First-principles data

transition-state theory on HSE06-D3(BJ)//r2SCAN+rVV10 run on alpha-cristobalite SiO2(101) with 4.9 surface hydroxyls per nm² present as single silanols, reaction O-[C3H9Si]* + Ru(EtCp)2 → O-Ru(EtCp)* + [C3H9Si]EtCp (Ru(EtCp)2 = bis(ethylcyclopentadienyl)ruthenium) at a full inhibitor layer of (dimethylamino)trimethylsilane (bound by SiMe3(NMe2) + H* → SiC3H9* + C2H7N; 2.5 per nm²), 1.63 nm² cell, gas at 10 Pa (remark: not checked against measurements; from a constrained structure, not a true saddle; with estimated vibrations) finished: log10 of the rate constant of the reaction from the adsorbed state in s⁻¹ (250 °C) = -41.0
rev-vdW-DF2 run on reaction Ir(hfac)* + O* → Ir(CF3C(O)CC(CF3)O)* + OH* on Ir(211), hfac: hexafluoroacetylacetonate (remark: this method missed its lab check) finished: activation barrier from the separately adsorbed reactants = 1.38 eV
r2SCAN-D4//ωB97X-D3(BJ) run on gas-phase reaction Ru(C2H5)Cp(CO)2 + Si(OH)(NH2)3 → Ru(OSi(NH2)3)Cp(CO)2 + C2H6, second reactant: a molecular model of a silanol on nitride; surface modeled: silicon nitride (remark: not checked against measurements) finished: reaction enthalpy at 298 K = -3.2 kJ/mol
r2SCAN run on Ga-Zn-O in the amorphous phase (Ga:Zn at. ratio 1:5), 12 O atoms (those within 4 Å of the defect) at an O vacancy holding one H (charge +1; as H on metal; the missing O was bonded to 4 Zn; nearest metals Zn at 1.8 Å, Zn at 1.9 Å, Zn at 1.9 Å, Zn at 2.7 Å and Ga at 3.8 Å) (remark: not checked against measurements; a learned potential made the glass; without the cell's charged background, about 0.2 eV higher per unit of positive charge) finished: mean initial-state O 1s binding-energy shift (relative to the same atoms without the defect) = 0.17 eV
DD-r2SCAN run on Si-I, nitrogen substitutional, net spin 1 μB at charge 0 and 0 μB at charge -1 (remark: such barriers missed their lab check, and real ones can be far lower) finished: classical capture barrier from the configuration-coordinate curves (electron capture at charge 0) = 0.01 eV, Marcus capture barrier (electron capture at charge 0) = 0.00 eV, Marcus capture barrier (hole capture at charge -1) = 0.67 eV
DD-PBE0 on r2SCAN+rVV10 geometries run on rutile-structured TiO2, (100) film clamped to the lattice of IrO2, space group Pnn2 (remark: not checked against measurements) finished: calculated band gap = 3.4 eV
ωB97M-V/SMD//B3LYP-D4 with 12 explicit outer waters run on [Ga(H2PO4)(H2O)5]²⁺ dissolved in water, octahedral, singlet, ligand bound by 1 phosphoryl O, protonated at phosphoryl O ×2; ligand, in any protonation state: phosphate finished: total intrinsic atomic orbital charge on the outer waters = 0.84 e
harmonic transition-state theory on r2SCAN+rVV10//rev-vdW-DF2 run on CH2CHCHCO* → CHCHCHCO* + H* on Ru(0001) (remark: the same calculation in rev-vdW-DF2 missed its lab check on barriers) finished: log10 of the forward rate constant in s⁻¹ (200 °C) = 10.2, log10 of the forward rate constant in s⁻¹ (300 °C) = 10.7, log10 of the forward rate constant in s⁻¹ (400 °C) = 11.0, log10 of the backward rate constant in s⁻¹ (300 °C, per site at unit coverages) = 5.8, log10 of the reaction probability per collision from the gas (300 °C) = 0.0
LDA run on wurtzite GaN co-doped with Ca (12.5% of cation sites) and Ti (12.5% of cation sites), stress-free, one quasi-random Ga36Ca6Ti6N48 cell (remark: the same calculation in r2SCAN+rVV10 missed its lab check) finished: optical permittivity perpendicular to c = 6.34, optical permittivity along c = 6.57
HSE06+rVV10 on r2SCAN+rVV10 geometries run on Na single atom on defective free-standing 1H-MoTe2 monolayer with one missing Mo atom, where it lands, in a periodic sheet of 62 atoms finished: highest filled level relative to the vacuum (on the atom's side) = -4.46 eV, lowest empty level relative to the vacuum (on the atom's side) = -3.58 eV
HSE06 on r2SCAN geometries run on In-Zn-O in the amorphous phase (In:Zn at. ratio 1:1), In atom (neighbours O at 2.07, 2.11, 2.12, 2.17 and 2.32 Å; nearest metal Zn at 3.05 Å; 4.99 Å from the defect) at an O vacancy (charge +1; the missing O was bonded to 2 In and 1 Zn; nearest metals In at 2.0 Å, Zn at 2.1 Å, In at 2.2 Å, In at 3.1 Å and In at 3.3 Å) (remark: a learned potential made the glass; it may ionize in a larger cell; this form is never the stable one in HSE06) finished: net s spin on the atom (in its PAW sphere) = 0.002 electrons, net p spin on the atom (in its PAW sphere) = 0.001 electrons, net d spin on the atom (in its PAW sphere) = 0.001 electrons
RPBE run on TaN (#187), WC-type structure, under a constant hydrostatic tension of 2 GPa, in tension along [0001], other stresses relaxed, stress and strain counted from the hydrostatic state finished: true tensile stress (at 15% tensile strain) = 75.8 GPa
PBEsol on rescaled r2SCAN geometries run on WC (#187), freestanding 1.17-nm-thick (11-20)-oriented thin film, 8 atomic layers (remark: not checked against measurements) finished: excess energy over the bulk crystal (0 K) = 0.462 eV/atom, excess energy per nominal surface area (0 K) = 4.17 J/m²
harmonic transition-state theory on RPBE//rev-vdW-DF2 run on the reaction NbCp2* → Nb(cyclo[CCHCHCHCH])(Cp)* + H* on Si-terminated NbSi2(10-12) finished: log10 of the forward rate constant in s⁻¹ (200 °C) = 12.9, log10 of the forward rate constant in s⁻¹ (300 °C) = 13.0, log10 of the forward rate constant in s⁻¹ (400 °C) = 13.1, log10 of the backward rate constant in s⁻¹ (300 °C, per site at unit coverages) = 5.1
harmonic transition-state theory on RPBE//rev-vdW-DF2 run on the reaction Al(CH3)I* → AlI* + CH3* on Mo(110) (remark: no saddle, as the path falls straight to the products) finished: log10 of the backward rate constant in s⁻¹ (300 °C, per site at unit coverages) = 7.0
r2SCAN run on monoclinic HfO2 (P21/c), N on O's site next to Si on Hf's site, charge -1, on the O site with 4 Hf at 2.14 to 2.25 Å (remark: such values missed their lab check) finished: initial-state O 1s binding-energy shift from the perfect crystal (one atom 1.9 Å from the defect's centre) = 0.22 eV, initial-state O 1s binding-energy shift from the perfect crystal (one atom 2.1 Å from the defect's centre) = 0.33 eV, initial-state O 1s binding-energy shift from the perfect crystal (one atom 2.5 Å from the defect's centre) = 0.28 eV, initial-state O 1s binding-energy shift from the perfect crystal (one atom 2.6 Å from the defect's centre) = -0.80 eV, initial-state O 1s binding-energy shift from the perfect crystal (one atom 2.7 Å from the defect's centre) = -0.89 eV, initial-state O 1s binding-energy shift from the perfect crystal (one atom 3.1 Å from the defect's centre, the lower in value of 2 sorts there) = -0.90 eV
PBEsol (partly with r2SCAN force constants) + T-matrix and Boltzmann transport run on AlSb (#216), aluminum-site tin, charge +1, no free-carrier scattering, 1e20 defects/cm³ (remark: the same calculation in r2SCAN missed its lab check on dopants that give free carriers; the defect's scattering is probably a little low) finished: lattice thermal conductivity at 300 K (free paths limited by boundaries to 20 nm) = 4.11 W/(m K), lattice thermal conductivity at 300 K (free paths limited by boundaries to 100 nm) = 8.47 W/(m K), lattice thermal conductivity at 300 K (free paths limited by boundaries to 1000 nm) = 15.4 W/(m K)
B2GP-PLYP-D3(BJ)//ωB97X-D3(BJ) run on Cl⁻ formation from gaseous ZnCl2(AsH3) by electron-induced ion-pair dissociation, leaving ZnCl(AsH3)⁺ (remark: not checked against measurements) finished: thermochemical threshold energy at 0 K = 7.16 eV
rev-vdW-DF2//r2SCAN+rVV10 run on otherwise H-passivated Si(110) surface, reaction Ge2H5* → GeH* + GeH4(g) (elimination from an adsorbed fragment; the group's GeH3 leaves with one of its own H atoms) at two bonded surface atoms (Ge-Ge2H5 and Ge-H), 1.25 nm² cell (remark: not checked against measurements; the products lie above the transition state; the saddle covers only part of the step) finished: activation barrier = 1.26 eV, overall barrier (largest rise from any state to a later one, desorption included) = 1.32 eV
PBE0-D3(BJ) run on gas-phase reaction Zr(MeCp)2Me(OMe) → Zr(MeCp)2HMe + HCHO finished: magnitude of the transition state's imaginary frequency = 66 cm-1, C-H distance in the transition state (breaking bond) = 2.117 Å, Zr-O distance in the transition state (breaking bond) = 3.459 Å, Zr-H distance in the transition state (forming bond) = 1.875 Å
r2SCAN+rVV10 run on proton bound to O at the 180° domain wall on (11-20) in R3c LiTaO3, the Y wall, charge +1, defect at (0.625, 0.875, 0.25) of the non-polar parent's rhombohedral cell, one defect per 81 Å² of wall (remark: not checked against measurements; the defect changes its form as the wall passes; uncorrected for its images' field, which can attract the wall) finished: barrier for the wall to step through the defect (easier direction) = 0.091 eV, barrier for the wall to step through the defect (harder direction) = 0.140 eV, highest overall climb for the wall to pass the defect (easier direction) = 0.533 eV, highest overall climb for the wall to pass the defect (harder direction) = 0.595 eV
r2SCAN run on tetragonal (P42/nmc) HfO2 with La on 3.12% of the cation sites, Sc on 3.12% of the cation sites and compensating vacancies on 1.56% of the O sites, stress-free, one quasi-random Hf30LaScO63 cell (remark: the same calculation in r2SCAN+rVV10 missed its lab check; the tetragonal cell is distorted, and is tetragonal only on average) finished: energy relative to the polar Pca21 phase = 33.4 meV per formula unit
transition-state theory with Eckart tunneling on r2SCAN-D4//ωB97X-D3(BJ) run on gas-phase reaction RuCp2 + Si(NH2)4 → Ru(NH2)Cp + Si(NH2)3(cyclo[CHCHCHCHCH]), second reactant: a molecular model of an amino group; surface modeled: silicon nitride (remark: not checked against measurements; another of the model's groups binds in the highest saddle, which may lie too low) finished: log10 of the rate constant in cm³ molecule⁻¹ s⁻¹ (100 °C, high-pressure limit) = -52.8, log10 of the rate constant in cm³ molecule⁻¹ s⁻¹ (200 °C, high-pressure limit) = -44.2, log10 of the rate constant in cm³ molecule⁻¹ s⁻¹ (300 °C, high-pressure limit) = -38.9, log10 of the rate constant in cm³ molecule⁻¹ s⁻¹ (400 °C, high-pressure limit) = -35.3
r2SCAN run on zincite (ZnO), zinc-site yttrium, charge +1 finished: on-site force constant of Y (softest direction) = 15.4 eV/Å², on-site force constant of Y (intermediate direction) = 20.1 eV/Å², on-site force constant of Y (stiffest direction) = 20.1 eV/Å²
r2SCAN-D4//ωB97X-D3(BJ) run on gas-phase ion-pair formation e⁻ + 1-C4H8 → allyl⁺ + CH3⁻ + e⁻, parent molecule: 1-butene, allyl: allyl radical (remark: not checked against measurements) finished: thermochemical threshold energy at 0 K = 11.17 eV
DD-PBE0 on HSE06 geometries run on beta-Si3N4, silicon-hydrogen pair (Si_N–H_i), charge -1, spin 1/2, on the N site with 3 Si at a mean 1.74 Å, about C1 symmetry, nucleus: Si with 3 N at 1.77 to 1.78 Å and 1 Si at 2.22 Å, 2.22 Å from the atom with the most spin (remark: this charge is never the stable one; the isotropic part lacks core polarization) finished: isotropic ²⁹Si hyperfine coupling a = -388 MHz, axial ²⁹Si hyperfine coupling b (A∥ = a + 2b) = -19.4 MHz
LDA run on perovskite compound SrTiO3, (001) film at +3% biaxial strain, space group Ima2, pseudocubic axes a ≤ b (remark: not checked against measurements) finished: lattice constant a = 3.969 Å, lattice constant b = 3.969 Å, lattice constant c = 3.771 Å, volume per formula unit = 59.41 Å³, mean bond angle at the anions that join octahedra = 166.6 degrees
r2SCAN+rVV10 run on α-AlF3(01-12) at its sixfold-coordinated site, reaction Al(dmae)2* + F* → Al vacancy + AlF(dmae)2(g) (dmae = 2-dimethylaminoethoxide) at a top Al atom (originally bonded to 6 F), 1.92 nm² cell (remark: not checked against measurements; crowded by its periodic images) finished: desorption energy of the etch product = 5.93 eV
LDA run on wurtzite AlN with Mg on 12.5% of the cation sites and Ti on 12.5% of the cation sites, stress-free, one quasi-random Al36Mg6Ti6N48 cell, single domain (remark: not checked against measurements) finished: piezoelectric constant e33 = 2.17 C/m², piezoelectric constant e31 = -0.69 C/m², piezoelectric constant e15 = -0.28 C/m², piezoelectric constant e31,f of a clamped film = -1.75 C/m²
PBEsol on r2SCAN+rVV10 geometries run on wurtzite AlN(0001) film sandwiched between two Cu(110) electrodes under short-circuit boundary conditions, 8 cation planes thick, fcc Cu strained to fit the film, abrupt single-domain model (remark: the same calculation in HSE06 missed its lab check) finished: electron barrier (interface that the polarization points away from) = 3.21 eV, electron barrier (interface that the polarization points toward) = 2.11 eV, hole barrier (interface that the polarization points away from) = 0.97 eV, hole barrier (interface that the polarization points toward) = 2.08 eV
r2SCAN+rVV10 run on clean Cu(111) surface after uptake of 1.5 Br atoms/nm², 0.66 nm² cell (remark: this method missed its lab check on level shifts) finished: work function = 4.93 eV, change in work function from the unmodified surface = -0.01 eV
scalar-relativistic MP2 run on isolated Rb⁰–Au⁰ atom pair, lowest electronic state found, relative to the separate atoms (remark: not checked against measurements) finished: interaction energy (0.5 Å apart) = 3429.7 eV, interaction energy (0.6 Å apart) = 1838.6 eV, interaction energy (0.7 Å apart) = 1069.7 eV, interaction energy (0.8 Å apart) = 647.7 eV, interaction energy (0.9 Å apart) = 396.8 eV, interaction energy (1 Å apart) = 246.1 eV